Simulation summary

DFT-LDA gives a (100)-oriented Al6AsSb5 surface (space group C2) (19.3 Å film) (remark: doubtful: it includes the strain energy of another functional's geometry) a surface energy per unit area of 0.70 J/m2.
r2SCAN+D3(BJ)-ATM gives the (100) surface of Hg2ZnSTe2 (space group I-4m2) (8.7 Å film) a surface energy per unit area of 0.29 J/m2.
PET-OMat-S (machine-learned potential) gives a (010)-oriented Ni3Cu surface (space group C2/m) (7.4 Å film) a surface energy per unit area of 2.29 J/m2.
HSE gives a (010)-oriented Ta2Co3Cu3 surface (space group Cm) (3.6 Å film) (remark: doubtful: it includes the strain energy of another functional's geometry) a surface energy per unit area of 1.70 J/m2.
GGA-PBEsol predicts that a (110)-oriented Cu2HgGeS2Se2 surface (space group Fmm2) (11.2 Å film) has a surface energy per unit area of 0.56 J/m2.
HISS gives a (100)-oriented AgHg2AlS4 surface (space group I-42m) (5.8 Å film) (remark: doubtful: it includes the strain energy of another functional's geometry) a surface energy per unit area of 0.42 J/m2.
GGA-PBEsol predicts that the (001) surface of cubic CaZrF6 (space group Fm-3m) (4.3 Å film) has a surface energy per unit area of 0.36 J/m2.
HSE predicts that a (100)-oriented MgAg2GeSe4 surface (space group I-4) (14.8 Å film) (remark: doubtful: it includes the strain energy of another functional's geometry) has a surface energy per unit area of 0.49 J/m2.
HSE gives a (100)-oriented TaNb4Ge3 surface (space group I4/mcm) (10.1 Å film) (remark: doubtful: it includes the strain energy of another functional's geometry) a surface energy per unit area of 2.65 J/m2.
BEEF-vdW gives the (010) surface of MgHgZnTe3 (space group Cm) (8.9 Å film) (remark: doubtful: it includes the strain energy of another functional's geometry) a surface energy per unit area of 0.25 J/m2.
r²SCAN gives a (100)-oriented Y4ScSb5 surface (space group I4/m) (4.8 Å film) a surface energy per unit area of 0.85 J/m2.
DFT-LDA predicts that the (100) surface of SrRh2Al2 (space group P4/nmm) (4.3 Å film) (remark: doubtful: it includes the strain energy of another functional's geometry) has a surface energy per unit area of 1.45 J/m2.
GGA-PBEsol gives a (11-20)-oriented SmPdP surface (space group P63/mmc) (4.1 Å film) a surface energy per unit area of 1.40 J/m2.
PET-MAD-S 1.6 (machine-learned potential) predicts that a (010)-oriented TiNbRu3Al surface (space group Amm2) (4.3 Å film) has a surface energy per unit area of 2.56 J/m2.
HSE predicts that a (101)-oriented cupric sulfate surface (space group P-42c) (7.9 Å film) (remark: doubtful: it includes the strain energy of another functional's geometry) has a surface energy per unit area of 0.10 J/m2.
r²SCAN predicts that a (001)-oriented Mn2Ge surface (space group I4/mmm) (12.3 Å film) (remark: doubtful: it includes the strain energy of another functional's geometry) has a surface energy per unit area of 1.26 J/m2.
EAM (force field) gives a (100)-oriented D023 MgAg3 surface (10.2 Å film) a surface energy per unit area of 0.80 J/m2.
r²SCAN gives the (10-10) surface of Mg3IrCu2 (space group P-3m1) (11.4 Å film) a surface energy per unit area of 1.56 J/m2.
r2SCAN+rVV10 gives the (110) surface of MgSc5Ni4 (space group P4/mmm) (4.5 Å film) a surface energy per unit area of 1.42 J/m2.
GGA-PBEsol gives the (010) surface of IrCo5Al6 (space group Cmmm) (18.2 Å film) a surface energy per unit area of 2.40 J/m2.
GGA-PBEsol gives a (110)-oriented Ti3Ru2Pt surface (space group P4/mmm) (6.6 Å film) a surface energy per unit area of 2.15 J/m2.
GGA-PBEsol predicts that a (10-11)-oriented tristrontium dibismuthide surface (space group R-3c) (10.4 Å film) has a surface energy per unit area of 0.49 J/m2.
GGA-PBEsol predicts that the (001) surface of Sr2PtI (space group P21/m) (9.0 Å film) has a surface energy per unit area of 0.20 J/m2.
r²SCAN predicts that a (110)-oriented Mg3Pd2In surface (space group P4/mmm) (8.7 Å film) has a surface energy per unit area of 1.05 J/m2.
GGA-PBEsol gives the (10-11) surface of FeCo2Ni2 (space group R-3m) (4.2 Å film) a surface energy per unit area of 2.79 J/m2.
HSE predicts that the (110) surface of HfSnS3Se (space group Imm2) (5.2 Å film) has a surface energy per unit area of 0.34 J/m2.
GGA-PBEsol predicts that the (010) surface of Ni2AlP (space group P21/c) (10.9 Å film) has a surface energy per unit area of 1.69 J/m2.
HSE predicts that a (110)-oriented ordered Cd0.5Hg0.5S surface (space group I-42d) (8.3 Å film) has a surface energy per unit area of 0.29 J/m2.
vdW-DF2 gives a (001)-oriented ScMnGe surface (space group P4/nmm) (13.4 Å film) (remark: doubtful: it includes the strain energy of another functional's geometry) a surface energy per unit area of 0.96 J/m2.
HSE predicts that the (100) surface of Sr4BiTe2Br (space group I4/mmm) (16.4 Å film) has a surface energy per unit area of 0.31 J/m2.
GGA-PBEsol predicts that a (110)-oriented Pt3Zn2 surface (space group P4/mmm) (6.0 Å film) has a surface energy per unit area of 1.95 J/m2.
r²SCAN predicts that a (100)-oriented MgGa2SiN4 surface (space group I-42m) (6.8 Å film) has a surface energy per unit area of 3.52 J/m2.